RPBE on rescaled r2SCAN geometries (VASP) run on scandium trialuminide (space group Pm-3m, no. 221), Ge substituting for Al at the (111) coherent twin boundary, mirror twin, relative to the corresponding bulk site (remark: not checked against measurements) finished: site energy at 0.0 Å from the fault center with 8 Al and 4 Sc neighbors = -0.091 eV, site energy at 2.3 Å from the fault center with 8 Al and 4 Sc neighbors = 0.030 eV